Compound	System	Theory	Surface energy [J/m2]
baddeleyite-type HfO2	(0 0 1) surface plane, 10.5 Å thick film	SevenNet-0 (machine-learned potential)	1.39